Calculated properties

Task: estimate the HSE06 (partly with r2SCAN force constants) + T-matrix and Boltzmann transport result for La at the Ga position in alpha-gallium(III) oxide (charge q = 0, with off-site relaxation of La, n_def = 1×10²⁰ cm⁻³) (remark: the same calculation in r2SCAN missed its lab check; the change in the bonds probably reaches beyond the atoms calculated).
Answer: mean phonon-defect scattering rate from the mass change alone (1.5 THz) 0.31 ns⁻¹, mean phonon-defect scattering rate from the mass change alone (2 THz) 1.3 ns⁻¹, mean phonon-defect scattering rate from the mass change alone (3 THz) 22 ns⁻¹, mean phonon-defect scattering rate from the mass change alone (4 THz) 46 ns⁻¹, mean phonon-defect scattering rate from the mass change alone (6 THz) 30 ns⁻¹ and mean phonon-defect scattering rate from the mass change alone (8 THz) 29 ns⁻¹

Task: estimate the HSE06 result for interstitial O near the interface of amorphous ZrO2 on amorphous Al2O3 (4.9 Å into the amorphous Al2O3 from interface 1, bonded to 2 Al + 1 O at charge +2, bonded to 4 Al at charge -2) (remark: one site in one model; shallow levels aren't counted; includes a wider rearrangement of the stack).
Answer: stable charge with the Fermi level at the VBM of amorphous ZrO2 2 e and stable charge with the Fermi level at the CBM of amorphous ZrO2 -2 e